First-principles data

* monoclinic In2Li2SiSe6(010) surface (Cc): r²SCAN+rVV10 surface energy 0.48 J m-2
* rhombohedral Tm4N3Se(01-18) surface (R-3m): r²SCAN surface energy 0.99 J m-2
* tetragonal Pt3TiSc2(111) surface (P4/mmm): r²SCAN surface energy 1.40 J m-2
* tetragonal SnMgLi2S4(121) surface (I-4): r²SCAN surface energy 0.66 J m-2
* ThCu4Zn2 (I4/mmm), (112) surface: r²SCAN surface energy 1.50 J m-2
* tetragonal CdBa3O(114) surface (I4/mcm): r²SCAN+rVV10 surface energy 0.57 J m-2
* cubic Cr3Nb3N(331) surface (Fd-3m), spin polarization neglected: GGA-PBEsol surface energy 3.08 J m-2
* cubic CoV6Si(201) surface (Pm-3): r²SCAN surface energy 2.79 J m-2
* trigonal HgLa3O2(01-11) surface (P-3m1): r²SCAN surface energy 0.74 J m-2
* MgCu6Al6 (Immm), (101) surface: r²SCAN surface energy 1.31 J m-2
* monoclinic Li2RuO3 (lithium ruthenate) (C2/m), (10-1) facet: r²SCAN surface energy 0.99 J m-2
* tetragonal Sn7Be8TiAs16(102) surface (I-4): r²SCAN (remark: may be polar) surface energy 0.89 J m-2
* monoclinic CuGe2Sb3(11-1) surface (Cc): r²SCAN surface energy 0.58 J m-2
* tetragonal La2PbSe4(100) surface (I-42d): r²SCAN+rVV10 surface energy 0.62 J m-2
* hexagonal Cu3Pt2Tb(21-30) surface (P6/mmm): r²SCAN surface energy 1.71 J m-2
* monoclinic Zr2Y2N3(201) surface (C2/m): GGA-PBEsol surface energy 1.78 J m-2
* orthorhombic CdLaCsS3(041) surface (Cmcm): r²SCAN (remark: perhaps lowered by a distortion) surface energy 0.41 J m-2
* tetragonal ReTaC(001) surface (P4/nmm): r²SCAN surface energy 1.90 J m-2
* FeNi3Be2 (P4/mmm), (102) surface: r²SCAN surface energy 2.63 J m-2
* orthorhombic AlNa3As2(121) surface (Ibam): r²SCAN surface energy 0.41 J m-2
* tetragonal CuGeAs2(110) surface (I-42d): r²SCAN surface energy 0.71 J m-2
* monoclinic Hf8C2N3(22-1) surface (C2/m): r²SCAN surface energy 2.27 J m-2
* tetragonal Pt3Ge(112) surface (I4/mcm): r²SCAN surface energy 1.52 J m-2
* tetragonal Sn2Cu9Y(100) surface (P4/mbm): r²SCAN surface energy 1.44 J m-2